Calculated properties

formula & space group & system & functional & net magnetic moment μ [Bohr magnetons per atom] & observed \\
\hline
fcc nickel & - & - & SCAN & 0.74 & saturation moment per atom = 0.61 μB (fcc, 0 K) \\
monoclinic manganese cobalt boride MnCoB$_{8}$ & P2/m, no. 10 & +1.5% biaxial strain in the (001) plane & vdW-DF-cx & 0.06 & - \\